Computed values

LAK on r2SCAN geometries gives an O atom (bonded to 1 In, 1 Ga and 2 Zn; 3.25 Å from the defect) at interstitial H (charge -1; as H on metal; nearest metals In at 1.9 Å, In at 1.9 Å, Zn at 2.9 Å, Ga at 3.1 Å and Zn at 3.7 Å) in a-InGaZnO<sub>4</sub> obtained at a quenching rate of 270 K ps⁻¹ (remark: such values missed their lab check; a learned potential made the glass; usually not the lowest form at this charge) a C_Q(¹⁷O) of 2.47 MHz.

HSE06 on r2SCAN geometries gives an O atom (bonded to 2 In, 1 Ga and 1 Zn; 2.96 Å from the defect) at interstitial H (charge -1; as H on metal; nearest metals Zn at 1.7 Å, Zn at 1.7 Å, Zn at 2.4 Å, Zn at 3.1 Å and In at 3.1 Å) in amorphous multicomponent oxide with In, Ga and Zn cations in a mole ratio of 1:3:2 (remark: such values missed their lab check; a learned potential made the glass; usually not the lowest form at this charge) a C_Q(¹⁷O) of -2.27 MHz.

HSE06 on r2SCAN geometries predicts that an O atom (bonded to 4 Zn; 3.53 Å from the defect) at interstitial H (charge -1; as a hydroxyl; nearest metals Zn at 2.4 Å, Zn at 2.5 Å, In at 2.6 Å, Zn at 2.7 Å and In at 2.9 Å) in a-In-Zn-O (cation ratio In:Zn = 1:5) (remark: such values missed their lab check; a learned potential made the glass; it may ionize in a larger cell; metals trap two of the electrons, and in HSE06 such forms are almost never as stable as charge +1) has a C_Q(¹⁷O) of -0.97 MHz.

r2SCAN meta-GGA predicts that an O atom (bonded to 2 In and 1 Ga; 2.94 Å from the defect) at interstitial H (charge -1; as a hydroxyl; nearest metals Ga at 2.4 Å, In at 2.5 Å, In at 2.6 Å, Zn at 2.7 Å and In at 3.0 Å) in amorphous multicomponent oxide with In, Ga and Zn cations in a mole ratio of 2:1:1 (remark: such values missed their lab check; a learned potential made the glass; it may ionize in a larger cell; metals trap two of the electrons, and in HSE06 such forms are almost never as stable as charge +1) has a C_Q(¹⁷O) of 4.81 MHz and a quadrupolar asymmetry parameter η<sub>Q</sub> of 0.11.